Computed values

According to r2SCAN, the point defect Va_Mn (q = 0) in Al2Au4Mn in I4/mmm, no. 139 (pure-element reservoirs, 28-atom supercell) (remark: doubtful: it includes the strain energy of another functional's geometry) has an E_f of 1.1 eV. At the rev-vdW-DF2 level, the point defect Va_W (q = 0) in WSiC2 in R3m, no. 160 (pure-element reservoirs, 28-atom supercell) (remark: doubtful: it includes the strain energy of another functional's geometry) shows an E_f of 2.6 eV. According to PBEsol, the point defect Va_Ga (q = 0) (site 2 of 2) in Ga2AgNaS4 in I-4, no. 82 (pure-element reservoirs, 32-atom supercell) (remark: doubtful) has an E_f of 4.9 eV. According to HSE06, the point defect Va_Cu (q = 0) in CuSO4 in P-42c, no. 112 (pure-element reservoirs, 24-atom supercell) (remark: doubtful: it includes the strain energy of another functional's geometry) has an E_f of 3.1 eV.